Computed values

Compound & Space group & System & Method & Calculated band gap [eV] \\
\hline
tetragonal CdPb3Se4 & I4/mmm & pressure: 2 GPa & WC & 0.0 \\